Simulation summary

crystal; symmetry; system; method; remark; result
amorphous GaZnO_x (Ga/Zn = 1/1); -; "O atom (bonded to 3 Ga; 2.89 Å from the defect) at an O vacancy holding two H (charge +2; as one H on metal and a hydroxyl; the missing O was bonded to 2 Ga and 1 Zn; nearest metals Zn at 1.7 Å, Ga at 1.8 Å, Ga at 3.0 Å, Ga at 3.1 Å and Ga at 3.6 Å)"; LAK on r2SCAN geometries; "such values missed their lab check; a learned potential made the glass; includes a lasting rearrangement of the glass"; C_Q (e²qQ/h) of ¹⁷O 4.89 MHz
Al2Pt; #225; Y-for-Al substitution (YAl); r2SCAN; "not checked against measurements; may not be converged with the cell's size"; Y impurity formation energy, referenced to bulk Y and bulk Al 0.53 eV
the aqueous oxidation of the Si-Si bond of Si(AsH2)(SiH3)(OH)-SiH3 (a cluster model of silicon with arsenic) by H2O2; -; 3 further explicit waters, etchant at 1 mol/L, multistep oxidation; ωB97M-V/SMD//B3LYP-D4; this method missed its lab check; "Gibbs free energy of activation ΔG‡ at 25 °C for the greatest climb from the reactants or any previously reached minimum 93.0 kJ mol⁻¹; log10 of the pseudo-first-order Eyring rate constant per bond in s⁻¹ at 25 °C and 1 mol/L etchant -3.5; log10 k_Eyring (second order, per bond, k in L mol⁻¹ s⁻¹, dilute limit, 25 °C) -3.5"
cubic O3Sc2; #206; N-F pair (NO–FO), charge state -1, C1 symmetry; PBEsol at r2SCAN's lattice; -; "mean separation of the defect's nitrogen atom from 3 neighbouring scandium atoms 2.064 Å; mean separation of the defect's fluorine atom from 2 neighbouring scandium atoms 2.149 Å"
4H-CSi; #186; F-Cl pair (F_{i}–Cl_{C}), 4H polytype, charge -1, spin 1/2, on the hexagonal site of C, about C1 symmetry, nucleus: Cl with 3 Si at 2.03 to 2.53 Å and 1 F at 2.20 Å, part of the defect, 2.53 Å from the atom with the most spin; DD-PBE0 on HSE06 geometries; the isotropic part lacks core polarization; "a_iso(³⁵Cl) 20.7 MHz; ³⁵Cl dipolar hyperfine constant T (A∥ = a_iso + 2T) 2.46 MHz"
amorphous InGaZnO_x (In/Ga/Zn molar ratio 2/1/1); -; "O atom (bonded to 1 In, 1 Ga and 1 Zn; 3.97 Å from the defect) at interstitial H (charge +1; as a hydroxyl; nearest metals Zn at 2.5 Å, In at 2.5 Å, Ga at 2.7 Å, In at 2.7 Å and In at 2.9 Å)"; r2SCAN; "such values missed their lab check; a learned potential made the glass; includes a lasting rearrangement of the glass"; "C_Q (e²qQ/h) of ¹⁷O 2.93 MHz; ηQ 0.59"
amorphous InGaZnO_x (In/Ga/Zn molar ratio 3/2/1); -; "O atom (bonded to 1 Ga and 2 Zn; 3.37 Å from the defect) at an O vacancy (charge +2; the missing O was bonded to 2 In, 1 Ga and 1 Zn; nearest metals In at 2.4 Å, In at 2.5 Å, Ga at 2.6 Å, Zn at 2.9 Å and Zn at 3.0 Å)"; LAK on r2SCAN geometries; "such values missed their lab check; a learned potential made the glass"; C_Q (e²qQ/h) of ¹⁷O 4.70 MHz
alpha-Al2O3; #167; interstitial Ir (Ir_{i}), charge 0, spin 1/2, about C1 symmetry, nucleus: Al with 5 O at 1.80 to 2.02 Å, 2.4 Å from the atom with the most spin; PBEsol on HSE06 geometries; this charge is never the stable one; integrated spin magnetization in the atom's Voronoi volume -0.007 electrons
reaction Ti(CH3CH(CH3)O)3* → Ti(CH3CH(CH3)O)2* + CH3CH(CH3)O* on Si/Ti-terminated C54-TiSi2(131) (axes a < b < c); -; -; harmonic transition-state theory on rev-vdW-DF2; "this method missed its lab check on barriers; the barrier may be too low, as DFT didn't follow the whole path"; "log10 of the rate constant of the forward reaction in s⁻¹ at 200 °C -1.8; log10 of the rate constant of the forward reaction in s⁻¹ at 300 °C 0.7; log10 of the rate constant of the forward reaction in s⁻¹ at 400 °C 2.5; log10 of the site-normalized backward rate constant in s⁻¹ at unit coverages, 300 °C 2.5"
reaction Ni(Me-amd)2* → Ni(Me-amd)* + Me-amd* on Ni/Si-terminated NiSi(111) precovered with 5.2 Cl per nm²; -; 1.54 nm² cell, Me-amd: N,N'-dimethylacetamidinate; harmonic transition-state theory on RPBE//rev-vdW-DF2; "the saddle has no imaginary mode on a rigid slab; the surface itself rearranges; the layer rearranges into a higher form than its reference, and a lower one may exist; the search may have missed a lower arrangement of the layer; may be too fast, as any rise to the separated fragments isn't counted"; log10(sr) at 300 °C, with sr the reactive sticking coefficient without blocking by the layer -7.5
Cu; #225; ordered substitutional alloy with Zr occupying 1/16 of the Cu sites, Cu15Zr (neutral, Fmmm), loaded in tension along [110] with the transverse and shear stresses relaxed; r2SCAN; -; "elastic strain energy per atom under a tensile strain of 1% 0.4 meV per atom; elastic strain energy per atom under a tensile strain of 2.5% 2.4 meV per atom; elastic strain energy per atom under a tensile strain of 3.8% 4.9 meV per atom; elastic strain energy per atom under a tensile strain of 4.4% 6.3 meV per atom; elastic strain energy per atom under a tensile strain of 5% 7.8 meV per atom; elastic strain energy per atom under a tensile strain of 6.2% 10.6 meV per atom"
initially bare Ge(100), with buckled dimers (p(2×2)), then modified (added F: 9.4 per nm²); -; recoil ejection of F from the surface, kick along the outward normal to the F atom, which has 1 F-Ge bond to the surface and is outermost, 1.28 nm² cell at 0 K; r2SCAN molecular dynamics; not checked against measurements; "estimated outward kinetic energy of the ejected F atom after a recoil of 5.41 eV 0.09 eV; estimated outward kinetic energy of the ejected F atom after a recoil of 7.234 eV 2.09 eV"
bare monoclinic HfO2(001); -; Ti atom (bonded to 4 Cl, and to O of the surface) of intact adsorbed TiCl4, coverage 0.95 per nm²; r2SCAN ΔSCF on r2SCAN+rVV10 geometries; "not checked against measurements; the surface is metastable, as it has a lower form; at best metastable, as a reacted form is lower; less sure for a transition metal in a compound"; Ti 2p3/2 XPS shift due to initial-state effects, relative to Ti with 4 bonded Cl neighbors in TiCl4 vapor -0.05 eV
InAl3P4; P-43m; Be on In's site, an ordered alloy, with the pure elements as reservoirs; r2SCAN with HSE06 band edges; not checked against measurements; "formation energy with the Fermi level at midgap 0.35 eV; defect charge state q (EF at midgap) -1 e"
H_i near the Al2O3/In0.5Ga0.5As(110) interface; -; 0.3 Å into the amorphous Al2O3 from interface 2, the lower (110) face of In0.5Ga0.5As against Al2O3, bonded to 1 As at charge +1, bonded to 1 As at charge -1; TASK; "one site in one model; includes a wider rearrangement of the stack; the same calculation in HSE06 missed its lab check"; defect effective U parameter centered on charge state 0 0.76 eV
O penetration into Ru(10-11); -; 15.1 O/nm² (10/cell), weakest-bound adatom, surface → subsurface (≤ 2.15 Å deep), most stable site of each, rest on the surface; BEEF-vdW + harmonic transition-state theory on rescaled rev-vdW-DF2 geometries and vibrations; "not checked against measurements; a lower route may have been missed; the highest saddle may be that of a move along the surface"; "log₁₀ k (T = 200 °C, k in s⁻¹) -10.7; log₁₀ k (T = 300 °C, k in s⁻¹) -6.6; log₁₀ k (T = 400 °C, k in s⁻¹) -3.7"
Al(C2H5)2(acac) adsorbed on Al/Cu-terminated θ-CuAl2(101); -; acac: acetylacetonate; optB88-vdW//rev-vdW-DF2; the same calculation in rev-vdW-DF2 missed its lab check on binding energies; "ΔG of adsorption at 200 °C and a pressure of 10 Pa, harmonic adsorbate model 0.20 eV; ΔG of adsorption at 300 °C and a pressure of 10 Pa, harmonic adsorbate model 0.53 eV; ΔG of adsorption at 400 °C and a pressure of 10 Pa, harmonic adsorbate model 0.86 eV"
Si; #194; hexagonal-diamond structure, in tension along [10-10], other stresses relaxed; r2SCAN; -; "lateral strain ε_lat parallel to [-12-10] at 1% axial extension -0.2 %; lateral strain ε_lat parallel to [-12-10] at 2.5% axial extension -0.6 %; lateral strain ε_lat parallel to [-12-10] at 5% axial extension -1.0 %; lateral strain ε_lat parallel to [-12-10] at 7.5% axial extension -1.5 %; lateral strain ε_lat parallel to [-12-10] at 10% axial extension -1.8 %; lateral strain ε_lat parallel to [-12-10] at 12.5% axial extension -2.2 %"
Mg at the Σ13 (510)[001] symmetric tilt grain boundary in fcc Al; -; 0.82 solute atoms per nm²; r2SCAN; this method missed its lab check; E_seg at the most stable site (reference: most stable site in bulk Al, negative = bound) -0.62 eV
β-Si3N4(0001) with 6.0 NH2 and 6.0 NH per nm²; -; "reaction N-Zr(NH2)2(NMe2)* + NH3 → N-Zr(NH2)3* + HNMe2 (co-reactant's ligand exchange; following N-H* + Zr(NMe2)4 → N-Zr(NMe2)3* + HNMe2 and then N-Zr(NMe2)3* + NH3 → N-Zr(NH2)(NMe2)2* + HNMe2 and then N-Zr(NH2)(NMe2)2* + NH3 → N-Zr(NH2)2(NMe2)* + HNMe2; the grafted Zr is bonded to one N, one NH and one NH2 of the surface), 1.50 nm² cell"; r2SCAN+rVV10; -; "position of the slab's highest filled level on the vacuum scale following the reaction and release of any volatile product -4.76 eV; E_LUMO − E_vac of the slab after reaction, with any gaseous byproduct removed -0.89 eV; shift in the cell's dipole toward the vacuum after the step and purge of any gaseous product, referenced to the pre-step surface 0.02 e Å"
NbSi2; #180; P bound to the Si vacancy; RPBE on rescaled r2SCAN geometries; not checked against measurements; "log10 of the vacancy concentration per host atom required to trap 50% of the P at 100 °C -73.6; log10 of the vacancy concentration per host atom required to trap 50% of the P at 400 °C -41.2; log10 of the vacancy concentration per host atom required to trap 50% of the P at 800 °C -26.1"
amorphous In-Ga oxide (In:Ga = 1:1); -; "Ga atom (bonded to 4 O; 3.55 Å from the defect) at an O vacancy (charge 0; the missing O was bonded to 1 In and 2 Ga; nearest metals In at 1.5 Å, Ga at 1.8 Å, Ga at 2.5 Å, Ga at 3.0 Å and Ga at 3.6 Å)"; LAK on r2SCAN geometries; "such values missed their lab check; a learned potential made the glass"; ⁷¹Ga C_Q 14.7 MHz
amorphous InGaZnO_x (In/Ga/Zn molar ratio 10/1/1); -; O atom (bonded to 4 In at 2.12 to 2.21 Å), defect-free quenched configuration #6; r2SCAN; "such values missed their lab check; a learned potential made the glass"; "C_Q (e²qQ/h) of ¹⁷O 2.10 MHz; ηQ 0.71"
Y at the Σ3 (112)[1-10] symmetric tilt grain boundary in bcc Mo; -; one solute atom per 0.73 nm²; PBEsol; only its sign in r2SCAN was checked against measurements; Rice-Wang change in cleavage work per impurity atom (negative when embrittling), impurity at its minimum-energy site on either cleaved surface -2.76 eV